Computed values

- ordered K2S0.5Se0.5 [R-3m]: DFT (r2SCAN) conduction-band effective mass 0.36 m0
- AlHI [Immm]: TASK calculated minimum direct energy gap 1.113 eV